DFT results

We ran r²SCAN on PdPtSe2 [P42/mmc] (remark: with spin-orbit coupling) and found that its decomposition energy (negative if stable) is 31 meV per atom. When Cu_i in TiInSc7Mg2Te14Se2 [R3m] is calculated with r2SCAN+rVV10 (remark: in a cell of 27 atoms, may include the filling of a band), the E_bind (single Cu interstitial) is -0.16 eV. When TiTh2C2Se2 [I4/mmm] (face: (0 0 1)) is calculated with r²SCAN, the contribution of {001} to the surface area of the equilibrium crystal shape (ECS) is 67 %. When ReHf(221) surface [Pm-3m] is calculated with r²SCAN, the work function is 4.2 eV. When Al5Be2Si2As9 [C2] is calculated with HSE06, the formation energy from the elements is -0.4 eV/atom. When Ca16BiSi7O31F [P1] is calculated with PBE0, the volume per atom is 14 Å3/atom. We ran HSE06 on pseudowollastonite-type strontium metasilicate and found that its theoretical VBM–CBM gap is 6.5 eV. When BaZnOS (barium zinc oxysulfide) [Cmcm] is calculated with HSE06, the formation energy from the elements is -1.9 eV/atom. When Pb3Zr4C2 [P-6m2] is calculated with r²SCAN, the formation energy from the elements is -0.7 eV/atom. When Re6Ca5O24 [C2] is calculated with r²SCAN, the ρ_calc is 5.95 g/cm³, the crystal binding energy relative to isolated atoms is 5.82 eV/atom and the Fermi-level density of states is 0.205 per eV per atom. We ran HSE06 on CsPS4 [C2221] and found that its theoretical minimum direct band gap is 3.52 eV and its theoretical band gap including spin-orbit coupling is 3.51 eV. When TcRe2I9 [P21/m] is calculated with r2SCAN+rVV10, the shear modulus is 8 GPa and the tensile modulus is 20 GPa. When Y4GaZrS4 [I4/m] is calculated with PBEsol, the shear modulus is 53 GPa and the tensile modulus is 135 GPa. We ran r²SCAN on Er2ScNi2 [R-3] and found that its bulk modulus is 74 GPa. We ran r²SCAN on Ti3NaN4 [R-3m] and found that its ρ_calc is 4.48 g/cm³, its decomposition energy (negative if stable) is 11 meV per atom, its crystal binding energy relative to isolated atoms is 5.88 eV/atom and its Fermi-level density of states is 0.28 per eV per atom. When Mg7CaO8 [Fm-3m] is calculated with an estimate of Ce³⁺'s light (r2SCAN+U ΔSCF and a learned potential's force constants, scaled to measurement), the estimated Eem (Ce³⁺, 5d→4f) is 2.58 eV.